Computed values

BaPdAs (P-6m2, #187), (0001) surface plane, top layer half a plane of Ba, then PdAs; r2SCAN+rVV10; E_vac − EF: 1.33 eV
InTe5 (Cm, #8), (100) surface plane, top layer Te, then Te; r2SCAN+rVV10; E_vac − EF: 4.98 eV
YRu4Sn6 (I-42m, #121), (101) surface plane, top layer half a plane of YSn, then Sn; r2SCAN; E_vac − EF: 4.17 eV
Ca2Ir5B4 (Fmmm), (111) surface, ending in Ca over B; r2SCAN; E_vac − EF: 3.33 eV
NbMnSi (P-62m, #189), (0001) surface plane, top layer Mn3Si2, then Nb3Si; r2SCAN; E_vac − EF: 4.24 eV
AlTi7N8 (Fm-3m), (100) surface, ending in Ti4N4 over AlTi3N4; r2SCAN; E_vac − EF: 2.64 eV
Hf4Al11Si (Pmmm, #47), (010) surface plane, top layer Hf2Al6, then Hf2Al5Si; r2SCAN; E_vac − EF: 4.17 eV
Ba3RuO6 (C2/m, #12), (11-1) surface plane, top layer O, then BaRuO2; r2SCAN; E_vac − EF: 4.10 eV
NbPSe (Immm, #71), (011) surface plane, top layer Se, then P; r2SCAN; E_vac − EF: 5.33 eV
LaScNi2Ga2 (P-3m1, #164), (0001) surface plane, top layer NiGa, then Sc; r2SCAN; E_vac − EF: 4.81 eV
IrGe4 (P3121, #152), (0001) surface plane, top layer 2 Ge, then Ge; r2SCAN; E_vac − EF: 4.83 eV
Ni4GeSi3 (P21/m, #11), (100) surface plane, top layer GeSi, then 4 Ni; r2SCAN; E_vac − EF: 4.84 eV